[r²SCAN+rVV10//rev-vdW-DF2] Al(CH₃)Cl₂(ads) → AlCl₂(ads) + CH₃(ads) on Al-terminated theta-CuAl₂(001) (remark: the same calculation in rev-vdW-DF2 missed its lab check): energy barrier for the surface reaction from the adsorbed initial state = 0.57 eV, TS energy vs. gas-phase reactant = -1.07 eV
[r2SCAN] Si, defect pair of a substitutional C atom and a substitutional Au atom, charge +1, Cs but nearly C3v symmetry, local vibrational mode: the highest of 2, mainly a stretch of Si-C: harm. freq. = 659 cm^-1, harmonic wavenumber for a supercell of 64 lattice sites with single-k-point sampling = 686 cm^-1, vibrational frequency in the harmonic approximation with the defect's C labelled as ¹³C rather than ¹²C = 638 cm^-1, harmonic vibrational frequency with silicon-30 substituted for silicon-28 at a site 1.93 Å from the defect's carbon atom = 655 cm^-1
[ωB97X-D3(BJ)] gaseous SiHMe2Cl⁻, doublet, anion of: chlorodimethylsilane (remark: the ion is at best metastable): Cl-Si-H bond angle = 158 degrees
[HSE06] interstitial C near the interface of SiO2 on 4H-SiC(1-100), 0.2 Å into the 4H-SiC from interface 1, bonded to 1 C + 1 O at charge +2, bonded to 1 C + 1 O + 1 Si at charge -4, Fermi level at the VBM of 4H-SiC, against graphite (remark: one site in one model; includes a wider rearrangement of the stack; not converged with the cell's size; an unsure charge correction; its depth differs with its charge; not checked against measurements): ΔE_f, charge state -3 = 8.46 eV, ΔE_f, charge state -4 = 11.85 eV
[RPBE on rescaled r²SCAN geometries] Ru (space group P63/mmc), free-standing 0.64 nm thick (0001) film, 3 atomic layers, with 7.9 N atoms/nm² adsorbed in an ordered layer on the top face: electronic density of states D(E_F) per atom of the conducting material = 1.28 states/(eV atom)
[r²SCAN-D4//ωB97X-D3(BJ)] dissociative electron attachment to gas-phase Mn(O₂CH)₂ producing Mn(O₂CH)⁻ and O₂CH (remark: not checked against measurements): 0 K thermochemical limit for the reaction = 3.90 eV
[LC-ωPBE-D3(BJ)/SMD//B3LYP-D4 with no outer waters and a literature proton hydration energy] addition of H₂O to [Al(C₁₀H₁₂N₂O₈)]⁻ with loss of H⁺ to form [Al(C₁₀H₁₂N₂O₈)(OH)]²⁻ in aqueous media, ligand, in any protonation state: ethylenediaminetetraacetate (remark: the same calculation in ωB97M-V/SMD missed its lab check; the method's mean absolute error on like measurements is 4.1 log units): −log K_a at 25 °C = 15.0
[TASK on r²SCAN geometries] germanium-doped P6₃mc ZnO with 1.39% substitution on the zinc sublattice (5.9×10²⁰ dopant atoms/cm³), periodic array of neutral dopants, at the undoped r2SCAN lattice, no spin-orbit coupling (remark: not checked against measurements): rms electron–impurity matrix element times supercell volume at momentum transfer 0.40 Å⁻¹, 0.54 eV from the band edge = 210 eV Å³
[scalar-relativistic r²SCAN] pair of neutral O and Co atoms in vacuum, lowest electronic state found, head-on collision, by centre-of-mass energy (remark: not checked against measurements): classical turning point at 300 eV = 0.548 Å, classical turning point at 1000 eV = 0.3793 Å, classical turning point at 3000 eV = 0.2362 Å
[a mean-field microkinetic model on optB88-vdW//rev-vdW-DF2 (worse than guessing on published processes)] thermal ALD of MoSi2 on Si-terminated tetragonal MoSi2(112) from MoF5, then Si2Cl6, then H2, doses: 10 Pa for 2 s then 100 Pa for 10 s then 100 Pa for 10 s, with 5 s purges (remark: this model missed its lab check; growth from the precursor alone may be false; saturation is unsure, as dense layers rebuild the surface; unlimited, CVD-like growth from an endless supply of gas, off the film's composition): net growth per cycle (GPC) of Mo at 100 °C = 160 atoms/nm², net growth per cycle (GPC) of Si at 100 °C = 0.00 atoms/nm², net growth per cycle (GPC) of Mo at 300 °C = 2.2 atoms/nm², net growth per cycle (GPC) of Si at 300 °C = 0.00 atoms/nm², net growth per cycle (GPC) of Mo at 400 °C = 0.45 atoms/nm², net growth per cycle (GPC) of Si at 400 °C = 0.00 atoms/nm²
[r²SCAN+rVV10] tetragonal (P42/nmc) HfO2 with Ti on 6.25% of the cation sites, stress-free, one quasi-random Hf30Ti2O64 cell (remark: the tetragonal cell is distorted, and is tetragonal only on average): density = 10.181 g/cm³
[r²SCAN+rVV10] wurtzite AlN with 8.33% Gd on the cation sublattice, (0001) film at +3% biaxial strain, one quasi-random Al44Gd4N48 cell (remark: not checked against measurements): cell parameter a = 3.264 Å, c-axis lattice parameter = 4.927 Å
[transition-state theory on r²SCAN+rVV10] bare W(110), reaction [C2H5S]* + Mo(CO)6 → [C2H5S]Mo(CO)5* + CO at a full inhibitor layer of ethanethiol (bound by EtSH → C2H5S* + ½ H2; 6.1 per nm²), less one molecule per cell,, 1.48 nm² cell, gas at 10 Pa (remark: not checked against measurements; an unconfirmed saddle; other bonds change too; with estimated vibrations): base-10 logarithm of the per-site net rate in s⁻¹ at 150 °C, assuming no competing reactions = -3.4, base-10 logarithm of the per-site net rate in s⁻¹ at 250 °C, assuming no competing reactions = -3.2, base-10 logarithm of the per-site net rate in s⁻¹ at 350 °C, assuming no competing reactions = -3.1
[a collision-limit estimate on PBE0-D3(BJ)] gas-phase reaction Ru(cod)(CO)3 → Ru(CO)3 + cod, cod: 1,5-cyclooctadiene (remark: not checked against measurements): log10 of the upper limit to the high-pressure-limit rate constant (s⁻¹) at 200 °C = -6.4, log10 of the upper limit to the high-pressure-limit rate constant (s⁻¹) at 300 °C = -1.7, log10 of the upper limit to the high-pressure-limit rate constant (s⁻¹) at 400 °C = 1.5
[scalar-relativistic Hartree-Fock] pair of neutral Ga and Bi atoms in vacuum, lowest electronic state found, classical scattering by the repulsive part of the potential, by centre-of-mass energy (remark: not checked against measurements): cross section for momentum transfer at an energy of 100 eV = 4.92 Å², cross section for momentum transfer at an energy of 300 eV = 3.19 Å², cross section for momentum transfer at an energy of 1000 eV = 1.83 Å², cross section for momentum transfer at an energy of 3000 eV = 1.00 Å²
[LAK ΔSCF on r²SCAN geometries] a-InGaZnO (In:Ga:Zn = 3:1:2), Zn atom (neighbours O at 1.95, 1.96, 2.00 and 2.08 Å; nearest metal Zn at 2.97 Å; 2.32 Å from the defect) at interstitial H (charge +1; as a hydroxyl; nearest metals Zn at 2.3 Å, Zn at 2.3 Å, In at 2.6 Å, In at 2.9 Å and In at 3.0 Å) (remark: not checked against measurements; a learned potential made the glass; without the cell's charged background, about 0.2 eV higher per unit of positive charge): Zn 2p XPS binding energy shift vs. the mean over Zn atoms in the defect-free film = 0.43 eV
[r2SCAN] low-density amorphous InGaZnO₄ (5.24 g/cm³), O atom (neighbours Ga at 1.93 Å (which has 4 O), Ga at 1.96 Å (4 O), Zn at 2.14 Å (4 O), In at 2.41 Å (5 O); 3.15 Å from the defect) at an O vacancy holding two H (charge 0; as two H on metals; the missing O was bonded to 2 In and 2 Zn; nearest metals Zn at 2.1 Å, In at 2.2 Å, Zn at 2.6 Å, In at 3.2 Å and Ga at 3.4 Å) (remark: such values missed their lab check; a learned potential made the glass; includes a lasting rearrangement of the glass): ¹⁷O C_Q = -2.67 MHz, quadrupole asymmetry parameter η = 0.66
[unimolecular rate theory on r²SCAN-D4//PBE0-D3(BJ)] gaseous CH3C(CH2)NH2, 10 Pa in 100 Pa of N2 (remark: the same calculation in ωB97M-V missed its lab check on main-group rates; faster routes may be missing): lg(k_upper / s⁻¹) at 100 °C, one-step unimolecular decomposition, sum over channels = -32.6, lg(k_upper / s⁻¹) at 200 °C, one-step unimolecular decomposition, sum over channels = -22.1, lg(k_upper / s⁻¹) at 300 °C, one-step unimolecular decomposition, sum over channels = -15.3, lg(k_upper / s⁻¹) at 400 °C, one-step unimolecular decomposition, sum over channels = -10.5, lower-limit temperature for total one-step unimolecular decomposition at 0.01 s⁻¹ = 700 °C
[r²SCAN ΔSCF on r²SCAN+rVV10 geometries] p(2×2)-O/Ir(111) (0.25 ML, fcc hollow), Ru atom (in C10H9Ru; bonded to 10 C) of the adsorbed product of the step RuCp2 → C10H9Ru* + H* (RuCp2 dissociates at a C-H bond of a ring), coverage 0.98 per nm² (remark: its lab check passed, but had no case like this; its calibration, in a metal, may not carry over; the product may have lower forms; less sure for a transition metal in a compound): Ru 3d5/2 core-level binding energy (CLBE, Fermi-level reference, aligned to one measured peak) = 279.88 eV
[PBE0-D3(BJ)//ωB97X-D3(BJ)] the gas-phase dissociative ionization e⁻ + NHiPr → MeCH=NH + CH3⁺ + 2 e⁻, parent molecule: isopropylaminyl radical (remark: not checked against measurements): 0 K thermochemical limit for the reaction = 10.82 eV
[rev-vdW-DF2] one iridium atom on an unsupported 1H-TaS₂ monolayer with a pair of sulfur vacancies stacked directly above one another in the two faces (remark: the same calculation in r2SCAN+rVV10 missed its lab check): −ΔE_ads at the most stable site, relative to the free atom = 8.50 eV, E_TS − E_free atom for penetration through the sheet = -6.99 eV, most favorable site energy measured from bulk iridium = -0.79 eV, transition-state energy for passing through the sheet, relative to bulk Ir = 0.73 eV, relative energy of the deepest site (zero: adatom on pristine sheet) = -2.81 eV, energy at the top of the pass-through path measured from the adatom state on the pristine monolayer = -1.30 eV
[r²SCAN on r²SCAN+rVV10 geometries] hydroxylated (1̄11) face of monoclinic-phase HfO₂ bearing 2.3 terminal and 2.3 bridging OH groups per square nanometer, C atom (bonded to 3 H and C) of intact adsorbed BuSH, coverage 0.76 per nm²: net Bader charge of the carbon atom in the ground state = 0.03 e, C Bader charge (core-hole state, incl. hole charge) = -1.11 e, Bader electrons gained by the adsorbate upon core-hole creation (overestimates the charge transfer) = 0.07
[ωB97M-V//r²SCAN+rVV10] XeF₂ at the H-terminated 4H-SiC(0001) surface, one H atom per topmost Si, coverage 1.02 per nm², intact (remark: not checked against measurements; at best metastable, as a reacted form is lower in r2SCAN+rVV10): adsorption energy, negative when adsorption is favourable = -0.23 eV
[r2SCAN] dual cation-doped m-ZrO₂ (P21/c) with Y on 12.5% and Si on 6.25% of cation sites and charge-compensating vacancies on 3.12% of O sites, stress-free, one quasi-random Zr26Y4Si2O62 cell (remark: not checked against measurements; the monoclinic phase is strongly distorted): shortest cell edge in the pseudocubic setting = 5.191 Å, median of the three pseudocubic lattice parameters = 5.211 Å, longest pseudocubic lattice parameter = 5.398 Å
[r2SCAN] cubic Dy₂O₃, Al dopant on a Dy site, on the 8a site with 6 O neighbours at a mean 2.28 Å: nearest-neighbor Al-O distance (charge state +3) = 1.77 Å, Δr(Al) from the lattice site, q = +3 = 0.63 Å, nearest-neighbor Al-O distance (charge state +1) = 1.93 Å, Δr(Al) from the lattice site, q = +1 = 0.14 Å
[B3LYP-D4/C-PCM] transition state in the aqueous cleavage of the In-N bond of In(OH)F(H2O)-NHIn(OH)2(H2O) (a cluster model of InN) by water, 3 further explicit waters, in pure water, hydrolysis; at this point: In-N breaks: In(central)–N(leaving) bond length = 3.283 Å, magnitude of the imaginary wavenumber = 100 cm^-1
[r2SCAN] Ga₂O₃ in the amorphous state, Ga atom (bonded to 5 O; to 4 O without the defect; 3.91 Å from the defect) at an O vacancy (charge 0; the missing O was bonded to 3 Ga; nearest metals Ga at 1.7 Å, Ga at 1.9 Å, Ga at 3.1 Å, Ga at 3.2 Å and Ga at 3.7 Å) (remark: such values missed their lab check; a learned potential made the glass; includes a lasting rearrangement of the glass): ⁷¹Ga C_Q = 13.1 MHz, quadrupole asymmetry parameter η = 0.25
[HSE06 + Boltzmann transport with a constant relaxation time] CsCl-type ScAg, r2SCAN structure (remark: the same calculation in r2SCAN missed its lab check on Hall coefficients for a constant mean free path): ordinary R_H at 295 K (low-field limit, negative if electron-like) = 0.394 ×10⁻¹⁰ m³/C
[HSE06 ΔSCF on r²SCAN geometries] zinc-blende GaAs (space group F-43m), interstitial Li, charge +1, atom: Ga with 4 As at 2.44 to 2.50 Å and 1 Li at 2.89 Å, 2.9 Å from the defect (remark: such values missed their lab check, which had only other elements; one k-point can split like atoms by about 0.3 eV): Ga 2p binding energy shift with respect to the pristine bulk = 0.33 eV
[r²SCAN+rVV10] Ca/Si co-substituted AlN in the layered hexagonal phase, kept flat, with cation-site fractions of 8.33% and 8.33%, respectively, clamped to the wurtzite phase's (0001) plane at 0% biaxial strain, one quasi-random Al40Ca4Si4N48 cell: crystal volume per cation-sublattice site = 19.12 Å^3, lattice parameter ratio c/a = 1.425, σ_∥ (mean in-plane stress, tensile positive) = -32.6 GPa
[transition-state theory on HSE06-D3(BJ)//r²SCAN+rVV10] a-Al₂O₃ (7.2 OH/nm²), reaction O-H* + GaMe3 → O-GaMe2* + CH4 (GaMe3 = trimethylgallium) at a full inhibitor layer of (dimethylamino)trimethylsilane (bound by SiMe3(NMe2) + H* → SiC3H9* + C2H7N; 2.7 per nm²), 1.11 nm² cell, gas at 10 Pa (remark: not checked against measurements; one patch of a glass that a learned potential made; the slab has a lower form; with estimated vibrations): activation energy for reaction out of the adsorbed state from the Arrhenius equation at 250 °C = 0.96 eV, log10 k_fwd (k_fwd in s⁻¹, adsorbed reactant) at 250 °C = 0.7, base-10 logarithm of the reverse rate coefficient in s⁻¹ at 250 °C = -6.5, activation energy from the local Arrhenius slope for gaseous product desorption at 250 °C = 0.05 eV, log10[k_des(product) (s⁻¹)] at 250 °C = 12.0, lg of the reactive collision probability at the surface at 250 °C = -10.0
[r2SCAN] Pca2₁ Hf₀.₅Zr₀.₅O₂ with 3.12% Mg on cation sites, compensated by vacancies on 1.56% of O sites, (001) film at -2% biaxial strain, one quasi-random Zr16Hf15MgO63 cell, uniform polarization reversal with the polar and spacer layers swapping roles (remark: not checked against measurements): ferroelectric switching energy barrier = 62.0 meV per formula unit, end-point energy difference of the switching path (final minus initial) at fixed dopant arrangement = 24.4 meV per formula unit, spontaneous polarisation along c, taken as half the switched charge = 54.9 μC/cm²